Calculated properties

[r2SCAN+rVV10] P21/c ZrO2, in-plane cell vectors of the polar phase's (111) plane scaled by -1% biaxial strain, own orientation of lowest energy (remark: the monoclinic phase is strongly distorted): mean Bader charge on Zr atoms = 2.69 e, mean Bader charge on O atoms = -1.34 e
[r2SCAN+rVV10] Sc_W in free-standing monolayer 2H-WSe2 (remark: such values missed their lab check): (-/2-) charge transition level above the VBM = 1.64 eV, (-/2-) charge transition level below the CBM = 0.06 eV, (-1/-2) charge transition level relative to the vacuum level = -3.71 eV
[transition-state theory on r2SCAN+rVV10] Nb(110) with a terrace F coverage of 3.3 nm⁻², etch step *NbF3 + *F → NbF4(g) (the Nb is an adatom, and takes F from the terrace), surface unit cell of 1.23 nm² (remark: not checked against measurements; a higher saddle may lie on the way; the initial surface has a lower form; the products lie above the transition state): base-10 logarithm of the rate constant over the barrier, in s⁻¹, at 25 °C = 6.2, base-10 logarithm of the rate constant over the barrier, in s⁻¹, at 250 °C = 9.4, base-10 logarithm of the rate constant over the barrier, in s⁻¹, at 600 °C = 11.1
[r2SCAN+rVV10 on rescaled PBEsol geometries] Mo (Im-3m), atomic nitrogen adsorbed on the (110) surface, unreconstructed vicinal (5 4 -1) surface, steps along [1-11], terrace width 11.5 Å, one N atom per 8.1 Å of step length (remark: not checked against measurements): step binding energy (most stable step site vs. most stable terrace site, positive if the step is favored) = -0.16 eV, change in step line energy upon N segregation from the terrace to the step edge = 19 meV/Å, base-10 logarithm of the occupation of the most favourable step site relative to the most favourable terrace site (dilute Boltzmann approximation, 25 °C) = -2.6, base-10 logarithm of the occupation of the most favourable step site relative to the most favourable terrace site (dilute Boltzmann approximation, 200 °C) = -1.7, base-10 logarithm of the occupation of the most favourable step site relative to the most favourable terrace site (dilute Boltzmann approximation, 400 °C) = -1.2
[PBE0-D3(BJ)] gaseous ScCp2(OEt): shortest center-to-ligand Sc-C distance = 2.471 angstrom, longest Sc-C bond length, centre to ligand = 2.502 angstrom, Sc-L bond length (L bound through O) = 1.888 angstrom, intrinsic atomic orbital charge on the central Sc = 1.34 e, Bader charge of the central Sc atom = 1.90 e
[r²SCAN] amorphous indium gallium zinc oxide with an atomic ratio of In:Ga:Zn = 1:3:6, H atom (of a hydroxyl; nearest O at 1.005 and 1.69 Å; its O has Ga at 1.90 Å (which has 4 O), Zn at 2.08 Å (4 O), Zn at 2.18 Å (4 O)) at interstitial H (charge -1; as a hydroxyl; nearest metals Ga at 2.3 Å, Zn at 2.4 Å, Zn at 2.7 Å, Zn at 2.8 Å and In at 3.0 Å) (remark: such values missed their lab check, which had only other elements; a learned potential made the glass; metals trap two of the electrons, and in HSE06 such forms are almost never as stable as charge +1): quadrupolar coupling C_Q(²H) = 0.185 MHz, electric field gradient asymmetry parameter = 0.09
[transition-state theory on optB88-vdW//r2SCAN+rVV10] amorphous SiO2 with 4.1 OH per nm², carrying the product of O-H* + Ru(tmm)(CO)3 → O-Ru(CO)3(tmm·H)*, reaction Ru(CO)3(tmm·H)* + H2 → RuH(CO)3(tmm·H)* + H* (with that H on an atom that held the fragment), 1.45 nm² cell, gas at 10 Pa (remark: not checked against measurements; a by-product's leaving isn't counted; a product has no bond to the surface, and might desorb; one patch of a glass that a learned potential made; other bonds change too; the product can fall back, so it assumes a further step that takes 1 s; the slab has a lower form; with estimated vibrations): log10 of the site-normalized net reaction rate in s⁻¹ at 150 °C, with competing channels neglected = -12.1, log10 of the site-normalized net reaction rate in s⁻¹ at 250 °C, with competing channels neglected = -9.3, log10 of the site-normalized net reaction rate in s⁻¹ at 350 °C, with competing channels neglected = -8.9, log10 of the site-normalized net reaction rate in s⁻¹ at 450 °C, with competing channels neglected = -9.2
[CCSD(T)//ωB97X-D3(BJ)] gas-phase ion-pair formation e⁻ + SbH2(tBu) → SbH2⁻ + tBu⁺ + e⁻ (remark: not checked against measurements): minimum energy thermochemically required for the reaction at 0 K = 7.56 eV
[r2SCAN ΔSCF] amorphous indium gallium zinc oxide with an atomic ratio of In:Ga:Zn = 1:1:2, Ga atom (with a share of the trapped electrons; neighbours O at 1.86, 1.92 and 1.96 Å; nearest metal Zn at 2.57 Å; 1.54 Å from the defect) at an O vacancy (charge 0; the missing O was bonded to 1 Ga and 2 Zn; nearest metals Ga at 1.5 Å, Zn at 1.6 Å, Zn at 2.0 Å, Zn at 3.5 Å and Zn at 3.6 Å) (remark: not checked against measurements; a learned potential made the glass): Ga 2p binding energy relative to the average for gallium in the defect-free film = -0.22 eV
[r2SCAN-D4//ωB97X-D3(BJ)] gas-phase dissociative electron attachment e⁻ + MeNH2 → CH2NH2⁻ + H, parent molecule: methylamine (remark: not checked against measurements): minimum energy thermochemically required for the reaction at 0 K = 4.44 eV
[HISS] O vacancy with added Se near the amorphous SiO2/amorphous InGaZnO4 interface (model 2), distance from interface 1 into the amorphous InGaZnO4: 0.5 Å (remark: one site in one model; a metastable level in HSE06; the glass itself may hold the carrier; includes a wider rearrangement of the stack; the same calculation in HSE06 missed its lab check): (+2/+1) charge transition level above the a-InGaZnO4 VBM = 2.68 eV
[r2SCAN with semicore states] amorphous In-Ga-Zn oxide (In:Ga:Zn = 10:1:1), O atom (bonded to 4 In at 2.12 to 2.37 Å), defect-free, quenched sample 1 (remark: such values missed their lab check; a learned potential made the glass): electric quadrupole coupling constant C_Q of the O-17 nucleus = 2.50 MHz
[r2SCAN+rVV10 on r2SCAN geometries] Cu interstitial in a-MgSiO3, charge state 0, averaged over the lowest-energy site in each cell (remark: not checked against measurements; a learned potential made the glass; the glass settled further in some cells): E_sol (ref. bulk Cu) = 2.60 eV, E_sol (ref. free Cu atom) = -1.53 eV
[r²SCAN] wurtzite AlN, interstitial H, charge state +1, C_3v symmetry: bond length r(H–N) in the defect centre = 1.011 angstrom, H...N separation between the hydrogen of the defect and the closest acceptor it points towards = 2.557 angstrom, total spin moment m_spin = 0 Bohr magnetons
[r2SCAN+rVV10] perovskite SrHfO3 with 1 Y and 1 Nb both substituting for Hf per 8 formula units, lowest-energy config. found, stress = 0, SG P-1, pseudocubic a ≤ b ≤ c (remark: this method missed its lab check): frequency of the a-polarised soft phonon = 86 1/cm, soft-mode frequency along the b axis = 86 1/cm, frequency of the c-polarised soft phonon = 141 1/cm, Δε_soft/ε_ion along a = 0.12, relative contribution of the soft mode to the lattice dielectric constant along b = 0.19, c-axis soft-mode contribution normalized to the c-axis ionic dielectric constant = 0.13
[r²SCAN] wurtzite GaN (P63mc), Sc–H complex (Sc(Ga)–H(i)), M_tot = 1 μ_B at q = 0, M_tot = 0 μ_B at q = -1 (remark: one charge is never the lowest (negative U); the pair isn't bound at some charges): mass-weighted lattice relaxation ΔQ between the 0 and -1 charge states = 1.90 amu^½ Å, peak atomic displacement for the 0/-1 charge-state pair = 0.22 angstrom
[CCSD(T)//ωB97X-D3(BJ)] gas-phase dissociative electron attachment e⁻ + Si(O)MeCl → SiOCl + CH3⁻ (remark: not checked against measurements): minimum energy thermochemically required for the reaction at 0 K = 3.60 eV
[B2GP-PLYP-D3(BJ)//ωB97X-D3(BJ)] the gas-phase dissociation ZnMe2(PMe3) → ZnMe(PMe3) + CH3 (remark: not checked against measurements): energy required to break the bond at T = 0 K = 3.07 eV
[r²SCAN] amorphous Ga2O3, O atom (bonded to 3 Ga; 3.16 Å from the defect) at interstitial H (charge -1; as a hydroxyl; nearest metals Ga at 2.5 Å, Ga at 2.5 Å, Ga at 2.8 Å, Ga at 3.0 Å and Ga at 3.0 Å) (remark: such values missed their lab check; a learned potential made the glass; metals trap two of the electrons, and in HSE06 such forms are almost never as stable as charge +1; includes a lasting rearrangement of the glass): electric quadrupole coupling constant C_Q of the O-17 nucleus = 5.61 MHz, electric field gradient asymmetry parameter = 0.25
[GGA-PBEsol] diffusion of the O vacancy along the (101) twin boundary in monoclinic HfO2, q = +2 e (remark: not checked against measurements; no finite-size charge correction): E_m along [010] = 1.21 eV, E_m along [-101] = 0.77 eV, lowest activation energy for migration along the boundary minus that in the bulk = -0.01 eV
[LAK] interstitial H in a stack of amorphous Al2O3 between Pt(111) electrodes, 8.7 Å from the electrode's outer plane at interface 1, in the amorphous Al2O3, 9.9×10¹³ per cm² (remark: one site in one model; run without spin): defect charge state with E_F aligned to the electrode Fermi level = 1 e, number of electrons the electrode gains from the defect, from Bader analysis = 0.55, charge state of the H atom by Bader charge partitioning = 0.63 e
[HSE] zinc-blende SiGe (F-43m), Hg on Si's site, an ordered alloy, net spin 2 μB at charge 0 and 1 μB at charge -1 (remark: the spin is unsure; such values missed their lab check): E(q = 0, R_eq of q = -1) − E(q = 0, R_eq of q = 0) = 0.08 eV, Huang–Rhys factor S for relaxation in charge state 0 from the geometry of charge state -1 = 6.8, effective vibrational energy ħΩ of the charge 0 state along the 0/-1 configuration coordinate = 12 meV, E(q = -1, R_eq of q = 0) − E(q = -1, R_eq of q = -1) = 0.11 eV, Huang–Rhys factor S for relaxation in charge state -1 from the geometry of charge state 0 = 7.6, effective vibrational energy ħΩ of the charge -1 state along the 0/-1 configuration coordinate = 15 meV
[PBE0-D3(BJ)//ωB97X-D3(BJ)] gas-phase dissociative ionization e⁻ + Ga(MeCp)Me → GaMe⁺ + MeCp + 2 e⁻ (remark: not checked against measurements): minimum energy thermochemically required for the reaction at 0 K = 8.94 eV
[a collision-limit estimate on ωB97M-V//PBE0-D3(BJ)] the gas-phase reaction SePh2 → SePh + Ph (remark: not checked against measurements): log10 of an upper bound on the high-pressure rate constant in s⁻¹ at 200 °C = -14.4, log10 of an upper bound on the high-pressure rate constant in s⁻¹ at 300 °C = -8.5, log10 of an upper bound on the high-pressure rate constant in s⁻¹ at 400 °C = -4.3